DFT results

1. the reaction SiH2I2* → SiH2I* + I* on Si-terminated C54-TiSi2(111) precovered with 4.4 CH3CH(CH3)O per nm², 1.36 nm² cell: harmonic transition-state theory on optB88-vdW//rev-vdW-DF2 (remark: the same calculation in rev-vdW-DF2 missed its lab check on clean surfaces' barriers; the layer has a lower arrangement that the search missed; the surface itself rearranges; counts from the reactant's rearranged layer; the top may be too high, as its layer is in a higher form than the reactant's; the search may have missed a lower arrangement of the layer; getting through the layer probably has a higher barrier; no saddle, and the path may rise further) decadic logarithm of the reactive sticking coefficient at 300 °C in the absence of blocking by the layer -11.7
2. the reaction Ir(MeCp)(cod)* → Ir(MeCp)* + cod* on Ir(111) precovered with 7.4 O per nm², 1.61 nm² cell, cod: 1,5-cyclooctadiene: harmonic transition-state theory on r2SCAN+rVV10//rev-vdW-DF2 (remark: the same calculation in rev-vdW-DF2 missed its lab check on clean surfaces' barriers; DFT didn't follow the whole path; may be too fast, as any rise to the separated fragments isn't counted) decadic logarithm of the reactive sticking coefficient at 300 °C in the absence of blocking by the layer -7.2
3. HCOOH* to HCO* + OH* conversion on a chd-precovered Ru(10-15) surface (1.2 chd per nm²), 1.69 nm² cell, chd: 1,3-cyclohexadiene: harmonic transition-state theory on RPBE//rev-vdW-DF2 (remark: any barrier to entering the layer is left out) decadic logarithm of the reactive sticking coefficient at 300 °C in the absence of blocking by the layer -4.4
4. reaction HCOOH* → HCO* + OH* on Mo(321) precovered with 2.4 (Cp) per nm², in-plane cell area 1.67 nm²: harmonic transition-state theory on optB88-vdW//rev-vdW-DF2 (remark: the same calculation in rev-vdW-DF2 missed its lab check on clean surfaces' barriers; the layer has a lower arrangement that the search missed; any barrier to entering the layer is left out) decadic logarithm of the reactive sticking coefficient at 300 °C in the absence of blocking by the layer 0.0
5. reaction Rh(EtCp)(chd)* → Rh(cyclo[CH2CHCHCHCHCH])(EtCp)* + H* on Rh(111) precovered with 10.2 H per nm², 1.57 nm² cell, chd: 1,3-cyclohexadiene: harmonic transition-state theory on RPBE//rev-vdW-DF2 (remark: any barrier to entering the layer is left out; may be too fast, as any rise to the separated fragments isn't counted) decadic logarithm of the reactive sticking coefficient at 300 °C in the absence of blocking by the layer -15.5
6. surface reaction RuO<sub>4</sub>* → RuO<sub>3</sub>* + O* on the (110) face of CsCl-type RuSi with mixed Ru–Si termination and 4.1 preadsorbed N(CH<sub>3</sub>)<sub>2</sub> per nm², in-plane cell area 0.97 nm²: harmonic transition-state theory on rev-vdW-DF2 (remark: this method missed its lab check on clean surfaces' barriers; the surface itself rearranges; the layer rearranges into a higher form than its reference, and a lower one may exist; only an estimate, as no saddle converged; may be too fast, as any rise to the separated fragments isn't counted) decadic logarithm of the reactive sticking coefficient at 300 °C in the absence of blocking by the layer 0.0
7. reaction Co(EtCp)2* → Co(cyclo[C(CHCH3)CHCHCHCH])(EtCp)* + H* on Si-terminated CoSi2(111) precovered with 4.7 I per nm², in-plane cell area 1.49 nm²: harmonic transition-state theory on optB88-vdW//rev-vdW-DF2 (remark: the same calculation in rev-vdW-DF2 missed its lab check on clean surfaces' barriers; may be too fast, as any rise to the separated fragments isn't counted) decadic logarithm of the reactive sticking coefficient at 300 °C in the absence of blocking by the layer -0.5
8. reaction Ru(Me-amd)2(CO)2* → Ru(Me-amd)(CO)2* + Me-amd* on Al-terminated RuAl(100) precovered with 2.5 CH3 per nm², 1.61 nm² cell, Me-amd: N,N'-dimethylacetamidinate: harmonic transition-state theory on RPBE//rev-vdW-DF2 (remark: the barrier may be far too high, as the path may not begin at the reactant's lowest pose; any barrier to entering the layer is left out; DFT didn't follow the whole path; may be too fast, as any rise to the separated fragments isn't counted) decadic logarithm of the reactive sticking coefficient at 300 °C in the absence of blocking by the layer -13.1